Within r2SCAN meta-GGA, orthorhombic GaCu2EuSr2O7 [Ima2] (at a temperature of 600 K) is found to have a frequency at 50% cumulative lattice thermal conductivity of 64 cm^-1 and a frequency at 90% cumulative lattice thermal conductivity of 340 cm^-1. orthorhombic cadmium selenite (CdSeO3) [Pnma] (at a temperature of 300 K) was studied in r2SCAN meta-GGA, where its frequency at 50% cumulative lattice thermal conductivity equals 55 cm^-1 and its frequency at 90% cumulative lattice thermal conductivity equals 143 cm^-1.